Calculated properties

crystal & symmetry & theory & remark & κ$_{ph}$(300 K) along a from HSE06 Boltzmann transport calculations [W/m-K] & HSE06 phonon thermal conductivity in the b direction at room temperature from Boltzmann transport theory [W/m-K] & lattice thermal conductivity along the c axis at room temperature (BTE, HSE06) [W/m-K] & mean lattice contribution to the thermal conductivity at room temperature with all elements monoisotopic (Boltzmann equation, HSE06) [W/m-K] & phonon thermal conductivity in the direction of highest conductivity at room temperature from HSE06 Boltzmann transport calculations [W/m-K] \\
\hline
CuCrTe$_2$ & #160 & HSE06 & without scattering by electrons or spins, k-mesh untested; metallic, and in good metals electrons carry most of the heat; the lattice part leaves out scattering by electrons, so may be too high & 3.88 & 3.88 & 2.75 & 3.53 & 3.88 \\